Relaxed structures from a DFT study of Hf on Pt's site at the 1/2⟨110⟩ edge dislocation in Pt (Fm-3m)

They can include metastable forms and reference structures, such as a clean host or a free molecule. Learned potentials proposed many of the starting structures, and made any amorphous part.

The defect in the dipole's cell (HfPt743), relaxed in PBEsol with the first 498 atoms held:
744
Lattice="43.3988 0 0 0.072 27.0599 2.4003 0 0 9.6012" pbc="T T T"
Pt 17.412 1.173 0.75
Pt 43.316 1.232 0.742
Pt 14.518 1.335 0.722
Pt 2.809 1.381 0.715
Pt 5.726 1.518 0.681
Pt 11.602 1.488 0.688
Pt 8.665 1.58 0.66
Pt 23.445 7.534 0.747
Pt 37.28 7.6 0.739
Pt 20.682 7.667 0.737
Pt 40.041 7.738 0.734
Pt 17.937 7.819 0.743
Pt 42.781 7.883 0.747
Pt 34.682 0.78 0.806
Pt 37.563 0.927 0.787
Pt 40.439 1.08 0.767
Pt 26.212 7.436 0.76
Pt 28.977 7.391 0.767
Pt 31.743 7.41 0.764
Pt 34.511 7.485 0.752
Pt 2.082 8.025 0.79
Pt 15.229 7.973 0.779
Pt 12.57 8.113 0.848
Pt 4.732 8.146 0.865
Pt 9.952 8.165 0.94
Pt 7.347 8.165 0.953
Pt 4.16 3.632 1.438
Pt 13.181 3.594 1.448
Pt 7.147 3.736 1.368
Pt 10.206 3.72 1.379
Pt 38.896 3.206 1.547
Pt 18.976 3.287 1.53
Pt 16.093 3.446 1.497
Pt 41.762 3.354 1.523
Pt 1.244 3.5 1.489
Pt 30.361 2.869 1.604
Pt 33.193 2.94 1.588
Pt 24.699 2.99 1.579
Pt 21.845 3.13 1.555
Pt 36.039 3.062 1.568
Pt 33.1 9.714 1.558
Pt 35.837 9.81 1.553
Pt 38.565 9.943 1.554
Pt 19.439 10.027 1.564
Pt 41.279 10.098 1.567
Pt 16.738 10.197 1.588
Pt 0.58 10.257 1.594
Pt 3.273 10.402 1.622
Pt 14.047 10.358 1.616
Pt 5.969 10.489 1.647
Pt 11.354 10.469 1.641
Pt 38.444 16.843 1.582
Pt 41.15 17.002 1.604
Pt 0.471 17.15 1.611
Pt 14.154 17.236 1.605
Pt 3.203 17.269 1.608
Pt 5.941 17.346 1.603
Pt 11.42 17.329 1.602
Pt 8.681 17.368 1.6
Pt 8.66 10.507 1.666
Pt 8.688 5.866 1.974
Pt 5.533 5.843 2.118
Pt 2.531 5.758 2.249
Pt 11.842 5.82 2.151
Pt 20.533 5.422 2.327
Pt 37.377 5.354 2.34
Pt 40.203 5.492 2.32
Pt 17.694 5.571 2.301
Pt 43.044 5.632 2.295
Pt 14.817 5.712 2.26
Pt 4.418 26.31 2.348
Pt 28.963 5.125 2.381
Pt 31.757 5.147 2.376
Pt 26.166 5.177 2.37
Pt 34.561 5.232 2.36
Pt 23.356 5.284 2.35
Pt 37.163 12.164 2.366
Pt 39.872 12.318 2.374
Pt 42.578 12.48 2.388
Pt 1.885 12.632 2.4
Pt 15.444 12.582 2.395
Pt 4.597 12.744 2.408
Pt 12.735 12.714 2.404
Pt 7.311 12.796 2.412
Pt 10.022 12.786 2.411
Pt 39.657 19.212 2.425
Pt 42.407 19.356 2.429
Pt 1.774 19.486 2.419
Pt 4.543 19.587 2.405
Pt 7.31 19.64 2.396
Pt 10.076 19.632 2.397
Pt 12.842 19.562 2.407
Pt 36.299 25.715 2.437
Pt 39.183 25.865 2.411
Pt 42.058 26.018 2.387
Pt 15.921 26.121 2.374
Pt 1.537 26.17 2.368
Pt 13.036 26.275 2.353
Pt 1.36 1.307 3.129
Pt 15.967 1.255 3.136
Pt 13.063 1.415 3.107
Pt 4.264 1.453 3.1
Pt 10.136 1.548 3.07
Pt 7.193 1.566 3.065
Pt 35.895 7.538 3.145
Pt 22.062 7.597 3.141
Pt 19.306 7.742 3.137
Pt 38.662 7.667 3.135
Pt 41.415 7.81 3.138
Pt 33.243 0.714 3.218
Pt 36.123 0.852 3.197
Pt 39.002 1.004 3.178
Pt 18.854 1.091 3.163
Pt 41.877 1.156 3.155
Pt 27.594 7.406 3.165
Pt 30.36 7.392 3.167
Pt 33.126 7.441 3.159
Pt 24.828 7.48 3.154
Pt 16.577 7.897 3.157
Pt 0.738 7.955 3.165
Pt 13.893 8.047 3.209
Pt 3.413 8.092 3.224
Pt 38.496 14.54 3.175
Pt 41.202 14.703 3.189
Pt 0.512 14.858 3.198
Pt 14.113 14.948 3.196
Pt 3.228 14.984 3.2
Pt 11.395 15.045 3.199
Pt 5.949 15.063 3.201
Pt 8.673 15.086 3.201
Pt 40.861 21.53 3.245
Pt 0.288 21.669 3.225
Pt 3.105 21.793 3.205
Pt 14.31 21.76 3.21
Pt 5.91 21.883 3.187
Pt 8.705 21.911 3.182
Pt 11.502 21.864 3.191
Pt 6.042 8.174 3.312
Pt 11.258 8.158 3.294
Pt 38.017 21.391 3.272
Pt 8.649 8.152 3.365
Pt 5.642 3.694 3.805
Pt 8.679 3.743 3.753
Pt 11.704 3.664 3.817
Pt 20.412 3.208 3.944
Pt 40.328 3.28 3.936
Pt 17.537 3.367 3.915
Pt 43.2 3.428 3.908
Pt 14.642 3.522 3.876
Pt 2.696 3.568 3.866
Pt 28.95 2.867 4.005
Pt 31.775 2.895 3.998
Pt 34.614 2.997 3.978
Pt 23.274 3.057 3.967
Pt 37.467 3.132 3.958
Pt 34.469 9.757 3.956
Pt 37.202 9.873 3.952
Pt 39.924 10.019 3.959
Pt 18.087 10.111 3.975
Pt 42.631 10.178 3.98
Pt 1.927 10.334 4.009
Pt 15.392 10.281 4.002
Pt 12.701 10.422 4.028
Pt 4.62 10.455 4.034
Pt 39.795 16.923 3.995
Pt 42.508 17.078 4.01
Pt 1.836 17.214 4.011
Pt 4.572 17.314 4.006
Pt 12.788 17.289 4.004
Pt 7.311 17.365 4.002
Pt 10.051 17.356 4.001
Pt 39.298 23.667 4.043
Pt 42.165 23.816 4.018
Pt 15.818 23.917 4.005
Pt 1.624 23.961 3.997
Pt 4.471 24.086 3.977
Pt 12.964 24.055 3.982
Pt 7.304 24.162 3.959
Pt 10.127 24.151 3.961
Pt 7.317 10.505 4.061
Pt 10.005 10.495 4.056
Pt 7.119 5.864 4.41
Pt 10.266 5.852 4.442
Pt 4.008 5.808 4.603
Pt 13.348 5.773 4.622
Pt 21.946 5.351 4.739
Pt 38.789 5.422 4.731
Pt 19.116 5.496 4.715
Pt 16.263 5.643 4.684
Pt 41.62 5.563 4.709
Pt 1.079 5.698 4.677
Pt 11.596 26.341 4.74
Pt 5.856 26.368 4.736
Pt 8.725 26.417 4.723
Pt 27.565 5.142 4.778
Pt 30.359 5.126 4.781
Pt 24.762 5.225 4.761
Pt 33.158 5.183 4.77
Pt 35.968 5.289 4.751
Pt 35.806 12.097 4.764
Pt 38.518 12.239 4.769
Pt 41.225 12.399 4.781
Pt 16.796 12.501 4.79
Pt 0.532 12.559 4.795
Pt 3.24 12.694 4.805
Pt 14.09 12.654 4.8
Pt 5.954 12.777 4.811
Pt 8.666 12.799 4.812
Pt 11.379 12.758 4.808
Pt 38.292 19.139 4.814
Pt 41.029 19.284 4.829
Pt 0.39 19.424 4.825
Pt 3.159 19.541 4.813
Pt 14.225 19.51 4.814
Pt 5.927 19.62 4.8
Pt 8.693 19.644 4.795
Pt 11.458 19.604 4.801
Pt 37.743 25.79 4.824
Pt 40.621 25.941 4.799
Pt 17.364 26.039 4.785
Pt 0.098 26.094 4.778
Pt 2.978 26.243 4.759
Pt 14.478 26.2 4.764
Pt 43.316 1.232 5.543
Pt 14.518 1.335 5.522
Pt 2.809 1.381 5.516
Pt 5.725 1.518 5.482
Pt 11.602 1.488 5.488
Pt 8.665 1.58 5.461
Pt 23.445 7.534 5.547
Pt 37.28 7.6 5.54
Pt 20.682 7.667 5.538
Pt 40.041 7.738 5.535
Pt 17.937 7.819 5.544
Pt 42.781 7.883 5.548
Pt 34.682 0.78 5.607
Pt 37.563 0.927 5.588
Pt 40.439 1.08 5.568
Pt 17.412 1.173 5.55
Pt 26.212 7.436 5.561
Pt 28.977 7.391 5.568
Pt 31.743 7.41 5.564
Pt 34.511 7.485 5.552
Pt 2.082 8.025 5.591
Pt 15.229 7.973 5.579
Pt 12.57 8.113 5.649
Pt 37.144 14.462 5.569
Pt 39.849 14.621 5.582
Pt 42.556 14.782 5.594
Pt 1.869 14.926 5.6
Pt 15.47 14.881 5.594
Pt 4.588 15.03 5.601
Pt 12.755 15.003 5.598
Pt 7.311 15.082 5.602
Pt 10.034 15.073 5.6
Pt 42.275 21.6 5.635
Pt 1.698 21.734 5.615
Pt 4.509 21.844 5.595
Pt 12.904 21.818 5.6
Pt 7.308 21.906 5.583
Pt 10.102 21.896 5.585
Pt 4.732 8.146 5.665
Pt 9.952 8.165 5.741
Pt 39.442 21.459 5.657
Pt 7.347 8.165 5.753
Pt 4.16 3.632 6.238
Pt 13.181 3.594 6.249
Pt 7.147 3.735 6.168
Pt 10.206 3.72 6.18
Pt 38.896 3.205 6.348
Pt 18.976 3.287 6.331
Pt 16.093 3.446 6.298
Pt 41.762 3.354 6.324
Pt 1.244 3.5 6.29
Pt 30.361 2.869 6.405
Pt 33.193 2.94 6.389
Pt 24.699 2.99 6.379
Pt 21.845 3.13 6.356
Pt 36.039 3.062 6.368
Pt 33.1 9.714 6.358
Pt 35.837 9.81 6.354
Pt 38.565 9.943 6.354
Pt 19.439 10.027 6.365
Pt 41.279 10.098 6.368
Pt 16.738 10.197 6.388
Pt 0.58 10.257 6.395
Pt 3.273 10.402 6.422
Pt 14.048 10.358 6.416
Pt 5.969 10.489 6.448
Pt 11.354 10.469 6.441
Pt 38.444 16.843 6.382
Pt 41.15 17.002 6.404
Pt 0.471 17.15 6.412
Pt 14.154 17.236 6.406
Pt 3.203 17.269 6.409
Pt 5.941 17.346 6.404
Pt 11.42 17.329 6.403
Pt 8.681 17.368 6.401
Pt 40.733 23.742 6.43
Pt 0.196 23.89 6.408
Pt 3.049 24.027 6.387
Pt 14.389 23.989 6.393
Pt 5.89 24.133 6.367
Pt 11.543 24.111 6.371
Pt 8.715 24.169 6.358
Pt 8.66 10.507 6.466
Pt 37.859 23.594 6.459
Pt 8.688 5.866 6.775
Pt 5.533 5.843 6.918
Pt 2.531 5.758 7.05
Pt 11.842 5.82 6.951
Pt 20.533 5.422 7.128
Pt 37.377 5.354 7.141
Pt 40.203 5.492 7.121
Pt 17.694 5.571 7.102
Pt 43.044 5.632 7.095
Pt 14.817 5.712 7.061
Pt 4.418 26.31 7.148
Pt 7.292 26.408 7.126
Pt 10.159 26.393 7.129
Pt 28.963 5.125 7.181
Pt 31.757 5.147 7.177
Pt 26.166 5.177 7.171
Pt 34.561 5.232 7.161
Pt 23.356 5.284 7.151
Pt 37.163 12.164 7.166
Pt 39.872 12.318 7.175
Pt 42.578 12.48 7.188
Pt 1.885 12.632 7.2
Pt 15.444 12.582 7.196
Pt 4.597 12.744 7.208
Pt 12.735 12.714 7.205
Pt 7.311 12.796 7.213
Pt 10.022 12.786 7.211
Pt 39.657 19.212 7.225
Pt 42.407 19.356 7.229
Pt 1.774 19.486 7.22
Pt 4.543 19.587 7.206
Pt 7.31 19.64 7.197
Pt 10.076 19.632 7.197
Pt 12.842 19.562 7.208
Pt 36.299 25.715 7.237
Pt 39.183 25.865 7.211
Pt 42.058 26.018 7.188
Pt 15.921 26.121 7.175
Pt 1.537 26.17 7.169
Pt 13.036 26.275 7.153
Pt 1.36 1.307 7.93
Pt 15.967 1.255 7.937
Pt 13.063 1.415 7.907
Pt 4.264 1.453 7.901
Pt 10.136 1.548 7.87
Pt 7.193 1.566 7.866
Pt 35.895 7.538 7.946
Pt 22.062 7.597 7.942
Pt 19.306 7.742 7.938
Pt 38.662 7.667 7.936
Pt 41.415 7.81 7.938
Pt 33.243 0.714 8.018
Pt 36.123 0.852 7.997
Pt 39.002 1.004 7.978
Pt 18.854 1.091 7.963
Pt 41.877 1.156 7.956
Pt 27.594 7.406 7.965
Pt 30.36 7.392 7.967
Pt 33.126 7.441 7.959
Pt 24.828 7.48 7.954
Pt 16.577 7.897 7.957
Pt 0.738 7.955 7.966
Pt 13.893 8.047 8.01
Pt 3.413 8.092 8.025
Pt 38.496 14.54 7.975
Pt 41.202 14.703 7.989
Pt 0.512 14.858 7.998
Pt 14.113 14.948 7.997
Pt 3.228 14.984 8.001
Pt 11.395 15.045 7.999
Pt 5.949 15.063 8.002
Pt 8.673 15.086 8.002
Pt 40.861 21.53 8.046
Pt 0.288 21.669 8.025
Pt 3.105 21.793 8.005
Pt 14.31 21.76 8.011
Pt 5.91 21.883 7.988
Pt 8.705 21.911 7.982
Pt 11.502 21.864 7.991
Pt 6.042 8.174 8.112
Pt 11.258 8.158 8.095
Pt 38.017 21.391 8.072
Pt 8.649 8.152 8.166
Pt 5.642 3.694 8.605
Pt 8.679 3.743 8.554
Pt 11.704 3.664 8.617
Pt 20.412 3.208 8.744
Pt 40.328 3.28 8.737
Pt 17.537 3.367 8.716
Pt 43.2 3.428 8.709
Pt 14.642 3.523 8.676
Pt 2.696 3.568 8.667
Pt 28.95 2.867 8.806
Pt 31.775 2.895 8.799
Pt 34.614 2.997 8.779
Pt 23.274 3.057 8.768
Pt 37.467 3.132 8.758
Pt 34.469 9.757 8.756
Pt 37.202 9.873 8.753
Pt 39.924 10.019 8.759
Pt 18.087 10.111 8.775
Pt 42.631 10.178 8.78
Pt 1.927 10.334 8.809
Pt 15.392 10.281 8.803
Pt 12.701 10.422 8.828
Pt 4.62 10.455 8.834
Pt 39.795 16.923 8.795
Pt 42.508 17.078 8.81
Pt 1.836 17.214 8.811
Pt 4.572 17.314 8.806
Pt 12.788 17.289 8.805
Pt 7.311 17.365 8.802
Pt 10.051 17.356 8.802
Pt 39.298 23.667 8.844
Pt 42.165 23.816 8.819
Pt 15.818 23.917 8.805
Pt 1.624 23.961 8.798
Pt 4.471 24.086 8.777
Pt 12.964 24.055 8.782
Pt 7.304 24.162 8.76
Pt 10.127 24.151 8.762
Pt 7.317 10.505 8.862
Pt 10.005 10.495 8.857
Pt 7.119 5.864 9.211
Pt 10.266 5.852 9.242
Pt 4.008 5.808 9.403
Pt 13.348 5.773 9.423
Pt 21.946 5.351 9.539
Pt 38.789 5.422 9.531
Pt 19.116 5.496 9.516
Pt 16.263 5.643 9.485
Pt 41.62 5.563 9.51
Pt 1.079 5.698 9.477
Pt 11.596 26.341 9.541
Pt 5.856 26.368 9.536
Pt 8.725 26.417 9.523
Pt 27.565 5.142 9.578
Pt 30.359 5.126 9.581
Pt 24.762 5.225 9.562
Pt 33.158 5.183 9.57
Pt 35.968 5.289 9.551
Pt 35.806 12.097 9.564
Pt 38.518 12.239 9.57
Pt 41.225 12.399 9.581
Pt 16.796 12.501 9.59
Pt 0.532 12.559 9.595
Pt 3.24 12.694 9.605
Pt 14.09 12.654 9.601
Pt 5.954 12.777 9.611
Pt 8.666 12.799 9.613
Pt 11.379 12.758 9.609
Pt 38.292 19.139 9.614
Pt 41.029 19.284 9.63
Pt 0.39 19.424 9.626
Pt 3.159 19.541 9.613
Pt 14.225 19.51 9.614
Pt 5.927 19.62 9.6
Pt 8.693 19.644 9.596
Pt 11.458 19.604 9.602
Pt 37.743 25.79 9.624
Pt 40.621 25.941 9.599
Pt 17.364 26.039 9.586
Pt 0.098 26.094 9.578
Pt 2.978 26.243 9.559
Pt 14.478 26.2 9.565
Pt 37.144 14.462 10.369
Pt 39.849 14.621 10.383
Pt 42.556 14.782 10.395
Pt 1.869 14.926 10.4
Pt 15.47 14.881 10.395
Pt 4.588 15.03 10.401
Pt 12.755 15.003 10.398
Pt 7.311 15.082 10.402
Pt 10.034 15.073 10.401
Pt 42.275 21.6 10.436
Pt 1.698 21.734 10.415
Pt 4.509 21.844 10.396
Pt 12.904 21.818 10.4
Pt 7.308 21.906 10.383
Pt 10.102 21.896 10.385
Pt 39.443 21.459 10.458
Pt 40.733 23.742 11.23
Pt 0.196 23.89 11.208
Pt 3.049 24.027 11.188
Pt 14.389 23.989 11.194
Pt 5.89 24.133 11.167
Pt 11.543 24.111 11.171
Pt 8.715 24.169 11.158
Pt 37.859 23.594 11.26
Pt 7.292 26.408 11.927
Pt 10.159 26.393 11.93
Pt 28.939 0.636 0.842
Pt 26.062 0.699 0.827
Pt 31.816 0.673 0.831
Pt 23.187 0.837 0.797
Pt 20.303 1.003 0.773
Pt 30.347 16.528 1.493
Pt 24.964 16.65 1.514
Pt 27.653 16.599 1.483
Pt 33.051 16.567 1.52
Pt 22.261 16.739 1.549
Pt 35.749 16.684 1.549
Pt 27.533 2.891 1.602
Pt 27.621 9.687 1.562
Pt 30.359 9.668 1.562
Pt 24.888 9.757 1.559
Pt 22.157 9.866 1.557
Pt 19.569 16.927 1.578
Pt 16.869 17.097 1.597
Pt 28.997 18.895 2.173
Pt 31.649 18.851 2.249
Hf 26.346 18.989 2.213
Pt 34.274 18.926 2.334
Pt 23.713 18.96 2.33
Pt 26.28 12.015 2.36
Pt 28.998 11.96 2.357
Pt 31.721 11.968 2.357
Pt 34.445 12.041 2.361
Pt 23.564 12.095 2.364
Pt 20.852 12.235 2.366
Pt 18.146 12.412 2.381
Pt 21.025 19.143 2.4
Pt 36.935 19.064 2.396
Pt 18.324 19.308 2.42
Pt 15.598 19.451 2.418
Pt 21.709 25.777 2.423
Pt 18.813 25.954 2.395
Pt 27.544 25.509 2.504
Pt 30.497 25.504 2.51
Pt 24.618 25.609 2.463
Pt 33.406 25.576 2.473
Pt 30.356 14.246 3.14
Pt 27.645 14.289 3.137
Pt 33.074 14.283 3.148
Pt 24.94 14.353 3.147
Pt 30.383 0.644 3.246
Pt 27.497 0.65 3.236
Pt 24.62 0.761 3.211
Pt 21.744 0.92 3.186
Pt 35.788 14.389 3.161
Pt 22.229 14.452 3.159
Pt 19.525 14.625 3.172
Pt 16.822 14.801 3.188
Pt 17.125 21.633 3.236
Pt 22.876 21.315 3.299
Pt 35.123 21.264 3.325
Pt 19.962 21.478 3.258
Pt 32.118 21.186 3.458
Pt 29.04 21.186 3.59
Pt 26.047 21.253 3.626
Pt 31.704 16.541 3.906
Pt 26.314 16.632 3.878
Pt 29.009 16.554 3.879
Pt 34.402 16.62 3.936
Pt 23.608 16.679 3.937
Pt 26.117 2.928 3.993
Pt 26.254 9.717 3.958
Pt 28.99 9.672 3.96
Pt 31.729 9.686 3.959
Pt 23.521 9.809 3.955
Pt 20.795 9.943 3.958
Pt 20.916 16.839 3.966
Pt 37.095 16.762 3.967
Pt 18.222 17.02 3.991
Pt 15.513 17.172 4.004
Pt 18.69 23.762 4.03
Pt 24.484 23.432 4.117
Pt 33.505 23.393 4.139
Pt 36.416 23.52 4.079
Pt 21.577 23.585 4.06
Pt 30.549 23.329 4.215
Pt 27.561 23.374 4.226
Pt 27.693 18.91 4.579
Pt 30.318 18.867 4.593
Pt 25.059 18.941 4.67
Pt 32.941 18.88 4.69
Pt 24.921 12.045 4.761
Pt 27.638 11.977 4.756
Pt 30.359 11.957 4.756
Pt 33.084 11.999 4.759
Pt 22.206 12.16 4.764
Pt 19.499 12.325 4.772
Pt 35.594 18.993 4.771
Pt 22.403 19.064 4.757
Pt 19.706 19.23 4.814
Pt 16.975 19.385 4.826
Pt 23.143 25.697 4.843
Pt 20.255 25.869 4.81
Pt 26.059 25.542 4.881
Pt 29.035 25.505 4.919
Pt 31.959 25.527 4.898
Pt 34.859 25.642 4.855
Pt 29.001 14.246 5.537
Pt 26.292 14.285 5.548
Pt 31.715 14.256 5.544
Pt 28.929 0.624 5.639
Pt 26.056 0.693 5.625
Pt 31.814 0.671 5.636
Pt 23.187 0.838 5.601
Pt 20.301 1.007 5.577
Pt 34.432 14.33 5.554
Pt 23.584 14.385 5.554
Pt 20.877 14.539 5.566
Pt 18.175 14.717 5.58
Pt 15.72 21.701 5.627
Pt 36.581 21.323 5.693
Pt 21.397 21.397 5.677
Pt 18.55 21.558 5.652
Pt 33.649 21.215 5.774
Pt 24.301 21.256 5.761
Pt 30.573 21.168 5.949
Pt 27.519 21.197 6.013
Pt 30.353 16.529 6.291
Pt 24.962 16.621 6.307
Pt 27.659 16.554 6.271
Pt 33.051 16.571 6.322
Pt 27.533 2.887 6.401
Pt 27.622 9.682 6.358
Pt 30.36 9.669 6.359
Pt 24.886 9.751 6.356
Pt 22.156 9.869 6.354
Pt 35.747 16.687 6.352
Pt 22.265 16.753 6.352
Pt 19.574 16.934 6.381
Pt 16.872 17.102 6.4
Pt 17.256 23.844 6.421
Pt 25.964 23.351 6.545
Pt 23.022 23.506 6.5
Pt 34.967 23.452 6.508
Pt 20.136 23.678 6.451
Pt 29.034 23.336 6.624
Pt 32.033 23.346 6.578
Pt 26.386 18.888 7.02
Pt 29.027 18.865 6.981
Pt 31.63 18.852 7.047
Pt 34.26 18.928 7.133
Pt 23.723 18.976 7.115
Pt 28.998 11.95 7.157
Pt 26.28 11.988 7.165
Pt 31.723 11.967 7.155
Pt 34.446 12.041 7.161
Pt 23.563 12.088 7.162
Pt 20.849 12.236 7.165
Pt 18.146 12.413 7.18
Pt 21.067 19.15 7.199
Pt 36.935 19.065 7.197
Pt 18.354 19.312 7.223
Pt 15.604 19.452 7.22
Pt 21.701 25.785 7.232
Pt 18.813 25.956 7.2
Pt 27.516 25.494 7.286
Pt 30.491 25.495 7.314
Pt 24.599 25.608 7.262
Pt 33.409 25.576 7.279
Pt 30.36 14.233 7.94
Pt 24.937 14.322 7.949
Pt 27.649 14.254 7.941
Pt 33.074 14.283 7.949
Pt 27.497 0.649 8.035
Pt 30.368 0.633 8.037
Pt 24.627 0.762 8.014
Pt 21.747 0.92 7.988
Pt 22.227 14.446 7.96
Pt 35.788 14.39 7.962
Pt 19.525 14.626 7.972
Pt 16.822 14.801 7.988
Pt 17.138 21.632 8.038
Pt 22.883 21.317 8.138
Pt 35.128 21.262 8.125
Pt 19.989 21.481 8.075
Pt 25.873 21.2 8.255
Pt 32.137 21.183 8.251
Pt 29.034 21.169 8.364
Pt 29.002 16.529 8.682
Pt 31.698 16.536 8.709
Pt 26.313 16.574 8.687
Pt 34.398 16.621 8.736
Pt 23.61 16.663 8.734
Pt 26.118 2.93 8.792
Pt 26.254 9.711 8.762
Pt 28.99 9.664 8.761
Pt 31.731 9.682 8.759
Pt 23.522 9.801 8.756
Pt 20.794 9.939 8.757
Pt 20.919 16.839 8.766
Pt 37.094 16.763 8.767
Pt 18.224 17.02 8.791
Pt 15.513 17.172 8.803
Pt 18.697 23.763 8.835
Pt 24.514 23.417 8.942
Pt 33.504 23.394 8.942
Pt 36.417 23.52 8.881
Pt 21.595 23.591 8.877
Pt 27.474 23.326 8.974
Pt 30.526 23.319 9.002
Pt 30.314 18.849 9.413
Pt 27.684 18.898 9.385
Pt 25.048 18.896 9.463
Pt 32.937 18.876 9.492
Pt 30.364 11.939 9.554
Pt 24.922 12.04 9.565
Pt 27.639 11.969 9.561
Pt 33.086 11.996 9.559
Pt 22.2 12.139 9.56
Pt 19.496 12.321 9.572
Pt 35.591 18.992 9.569
Pt 22.4 19.055 9.576
Pt 19.71 19.231 9.617
Pt 16.976 19.383 9.619
Pt 23.163 25.693 9.648
Pt 20.26 25.87 9.615
Pt 26.066 25.539 9.685
Pt 28.995 25.472 9.7
Pt 31.943 25.521 9.694
Pt 34.858 25.642 9.656
Pt 29.008 14.229 10.335
Pt 31.716 14.248 10.344
Pt 26.295 14.311 10.346
Pt 23.575 14.362 10.35
Pt 34.432 14.328 10.355
Pt 20.874 14.528 10.365
Pt 18.174 14.715 10.38
Pt 18.548 21.556 10.45
Pt 15.717 21.699 10.422
Pt 36.579 21.322 10.494
Pt 21.435 21.396 10.493
Pt 24.473 21.245 10.641
Pt 33.643 21.213 10.577
Pt 27.591 21.204 10.74
Pt 30.582 21.167 10.728
Pt 20.14 23.673 11.245
Pt 17.253 23.842 11.217
Pt 23.063 23.494 11.294
Pt 34.963 23.451 11.307
Pt 29.048 23.343 11.433
Pt 32.025 23.347 11.373
Pt 26.04 23.36 11.392
